Calculated properties

compound, functional, remark, result
CHCHCHCHC_ads → CHCHCHCH_ads + C_ads step on Si-terminated TiSi2(111) with the C54 structure, harmonic transition-state theory on r2SCAN+rVV10//rev-vdW-DF2, the same calculation in rev-vdW-DF2 missed its lab check on barriers; the surface itself rearranges, "log10 of the forward rate constant in s⁻¹ (200 °C) 2.4; log10 of the forward rate constant in s⁻¹ (300 °C) 4.2; log10 of the forward rate constant in s⁻¹ (400 °C) 5.4; log10 of the backward rate constant in s⁻¹ (300 °C, per site at unit coverages) 5.9"
the reaction CH3CH* + O* → CH2CH* + OH* on Ru(10-15), harmonic transition-state theory on rev-vdW-DF2, this method missed its lab check on barriers, "log10 of the forward rate constant in s⁻¹ (200 °C, per site at unit coverages) -2.8; log10 of the forward rate constant in s⁻¹ (300 °C, per site at unit coverages) -0.2; log10 of the forward rate constant in s⁻¹ (400 °C, per site at unit coverages) 1.6; log10 of the backward rate constant in s⁻¹ (300 °C, per site at unit coverages) -0.4"
CH3C(O)O* + O* → CH2C(O)O* + OH* on Rh(111), harmonic transition-state theory on RPBE//rev-vdW-DF2, -, "log10 of the forward rate constant in s⁻¹ (200 °C, per site at unit coverages) -8.7; log10 of the forward rate constant in s⁻¹ (300 °C, per site at unit coverages) -5.1; log10 of the forward rate constant in s⁻¹ (400 °C, per site at unit coverages) -2.5; log10 of the backward rate constant in s⁻¹ (300 °C, per site at unit coverages) 5.0"
"H-transfer step from adsorbed CH3NHC to the Ir(111) surface, CH3NHC* → CH2NHC* + H*", harmonic transition-state theory on r2SCAN+rVV10//rev-vdW-DF2, the same calculation in rev-vdW-DF2 missed its lab check on barriers, "log10 of the forward rate constant in s⁻¹ (200 °C) 2.2; log10 of the forward rate constant in s⁻¹ (300 °C) 3.8; log10 of the forward rate constant in s⁻¹ (400 °C) 4.9; log10 of the backward rate constant in s⁻¹ (300 °C, per site at unit coverages) 6.6"
bond-breaking step that turns adsorbed OSiO into adsorbed SiO plus oxygen adatom on Al/Co-terminated CoAl(110), harmonic transition-state theory on optB88-vdW//rev-vdW-DF2, the same calculation in rev-vdW-DF2 missed its lab check on barriers, "log10 of the forward rate constant in s⁻¹ (200 °C) 8.0; log10 of the forward rate constant in s⁻¹ (300 °C) 8.9; log10 of the forward rate constant in s⁻¹ (400 °C) 9.5; log10 of the backward rate constant in s⁻¹ (300 °C, per site at unit coverages) 10.3"
"H-transfer step from adsorbed SiHCl3 to the W(110) surface, SiHCl3* → SiCl3* + H*", harmonic transition-state theory on RPBE//rev-vdW-DF2, "it probably has a faster way to split; the saddle is mainly another motion than the bond's breaking; the reactant is unbound in this method, so this means little", log10 of the forward rate constant in s⁻¹ (200 °C) 13.0; log10 of the forward rate constant in s⁻¹ (300 °C) 13.1; log10 of the forward rate constant in s⁻¹ (400 °C) 13.1
"F-transfer step from adsorbed AlF2 to the Mo(110) surface, AlF2* → AlF* + F*", harmonic transition-state theory on RPBE//rev-vdW-DF2, -, "log10 of the forward rate constant in s⁻¹ (200 °C) 6.9; log10 of the forward rate constant in s⁻¹ (300 °C) 7.9; log10 of the forward rate constant in s⁻¹ (400 °C) 8.7; log10 of the backward rate constant in s⁻¹ (300 °C, per site at unit coverages) 9.9"
bond-breaking step that turns adsorbed CH3CH(CH3)CH3 into adsorbed CH3C(CH3)CH3 plus hydrogen adatom on N/Ti-terminated TiN(100), harmonic transition-state theory on rev-vdW-DF2, this method missed its lab check on barriers, "log10 of the forward rate constant in s⁻¹ (200 °C) -3.9; log10 of the forward rate constant in s⁻¹ (300 °C) -1.3; log10 of the forward rate constant in s⁻¹ (400 °C) 0.6; log10 of the backward rate constant in s⁻¹ (300 °C, per site at unit coverages) 8.0; log10 of the reaction probability per collision from the gas (300 °C) -13.2"
CuCl_ads → Cu_ads + Cl_ads on the (111) surface of copper, harmonic transition-state theory on optB88-vdW//rev-vdW-DF2, the same calculation in rev-vdW-DF2 missed its lab check on barriers; it probably has a faster way to split, "log10 of the forward rate constant in s⁻¹ (200 °C) 10.5; log10 of the forward rate constant in s⁻¹ (300 °C) 10.8; log10 of the forward rate constant in s⁻¹ (400 °C) 11.0; log10 of the backward rate constant in s⁻¹ (300 °C, per site at unit coverages) 11.5; log10 of the reaction probability per collision from the gas (300 °C) 0.0"